harmonic transition-state theory on RPBE//rev-vdW-DF2 gives protonation of adsorbed acac by H2O* to form Hacac* and OH* on Ru(10-11) (Hacac: acetylacetone (enol), acac: acetylacetonate) (remark: the saddle is mainly another motion than the bond's breaking) a log10(kf/s⁻¹) at 200 °C, per site at unit coverages of 5.6, a log10(kf/s⁻¹) at 300 °C, per site at unit coverages of 6.6, a log10(kf/s⁻¹) at 400 °C, per site at unit coverages of 7.4 and a common logarithm of the rate constant of the back reaction in s⁻¹ per site, at 300 °C and unit coverages of 9.5.

harmonic transition-state theory on RPBE//rev-vdW-DF2 predicts that the surface reaction SiF2CH3_ads → CH3_ads + SiF2_ads over Mo(110) has a base-10 logarithm of the forward reaction rate constant in s⁻¹ at 200 °C of 4.6, a base-10 logarithm of the forward reaction rate constant in s⁻¹ at 300 °C of 5.9, a base-10 logarithm of the forward reaction rate constant in s⁻¹ at 400 °C of 6.9 and a common logarithm of the rate constant of the back reaction in s⁻¹ per site, at 300 °C and unit coverages of 6.0.

harmonic transition-state theory on rev-vdW-DF2 gives Al(CH3)3_ads → Al(CH3)2_ads + CH3_ads on the Rh(111) slab (areal density of preadsorbed CH3 = 3.0 nm⁻²) (1.01 nm² cell) (remark: this method missed its lab check on clean surfaces' barriers; the layer rearranges into a higher form than its reference, and a lower one may exist; the search may have missed a lower arrangement of the layer; only an estimate, as no saddle converged; may be too fast, as any rise to the separated fragments isn't counted) a base-10 logarithm of the forward reaction rate constant in s⁻¹ at 200 °C of 11.4, a base-10 logarithm of the forward reaction rate constant in s⁻¹ at 300 °C of 11.7, a base-10 logarithm of the forward reaction rate constant in s⁻¹ at 400 °C of 11.9 and a log10 of the probability of reaction per impinging gas molecule at 300 °C, provided the layer does not block it of 0.0.